Calculations on a neutral Pd vacancy defect (VPd) in Ba1 Ga4 Ir2 Pd1 in R-3m (32-site supercell) with PBEsol yield a density of states N(E) averaged over approximately EF ± 0.4 eV of 0.402 states/eV per atom.